Simulation summary

crystal  system  functional  remark  avg. ICOHP(Ag–Ag) of intact backbonds before modification (lifted surface Ag bound to 3 added F) [eV]  average ICOHP per intact back bond to Ag on the modified surface (raised surface Ag coordinated by 3 added F) [eV]
Ag(111) slab, initially bare, with F surface coverage of 13.9 atoms per square nanometre  0.86 nm^2 surface supercell  r2SCAN+rVV10  a rebuilt layer, which a real surface needn't reach; from a provisional projection  -0.62  -0.53